DFT results

| Formula | Space group | Functional | Cell volume per atom [Å³/atom] |
|---|---|---|---|
| rhombohedral SnZr2PbO6 | R3m, No. 160 | r²SCANh | 14.6 |
| monoclinic Al8CoTi3 | C2/m, No. 12 | DFT-PBE | 15.1 |
| trigonal IrFeMnO6 | P-31c, No. 163 | DFT (r2SCAN) | 9.8 |
| C15b Ni4MgLa | - | DFT (r2SCAN) | 14.8 |